Simulation summary

According to G0W0@r2SCAN, spinel zinc indate (space group Fd-3m) has a theoretical excess of the least direct gap over the band gap by G0W0, before the exciton of 0.03 eV. According to G0W0@r2SCAN, HfZrO4 (HZO) (space group P21) has a theoretical excess of the least direct gap over the band gap by G0W0, before the exciton of 0.19 eV. According to G0W0@r2SCAN, TaNbO4 (space group I41) has a theoretical excess of the least direct gap over the band gap by G0W0, before the exciton of 0.24 eV. According to G0W0@r2SCAN, SrTe2 (space group Pa-3) has a theoretical excess of the least direct gap over the band gap by G0W0, before the exciton of 0.05 eV. According to G0W0@r2SCAN, Ba3AlS4Cl (space group Pnma) has a theoretical excess of the least direct gap over the band gap by G0W0, before the exciton of 0.12 eV. At the G0W0@r2SCAN level, Tl2Sn2S5 (space group C2/c) shows a theoretical excess of the least direct gap over the band gap by G0W0, before the exciton of 0.05 eV. At the G0W0@r2SCAN level, C13H9N5Cl2 (space group P-1) shows a theoretical excess of the least direct gap over the band gap by G0W0, before the exciton of 0.09 eV.